DFT results

- orthorhombic Rh₂Si (space group Pnma, No. 62), 0.2 at.% excess Rh: PBEsol + dilute-defect thermodynamics (remark: the same calculation in r2SCAN missed its lab check on diffusion in compounds; a lower path may exist) effective activation energy at 300 °C of diffusion by the Si vacancy, formation plus migration (along b) 3.58 eV, effective activation energy at 300 °C of diffusion by the Rh antisite-vacancy pair, formation plus migration (along b) 3.15 eV, effective activation energy at 300 °C of diffusion by the divacancy, formation plus migration (along b) 3.76 eV